Pm-3n V3Sb(110) on P63/mmc PdTe(10-10); r2SCAN+rVV10; work of separation: 4.01 J/m²; shortest distance across: 2.53 Å; contact potential: -1.11 eV
CdO(100) [Fm-3m] deposited on SiC2N4(100) [Pn-3m]; r2SCAN+rVV10; shortest distance across: 1.64 Å; interface dipole: -3.54 eV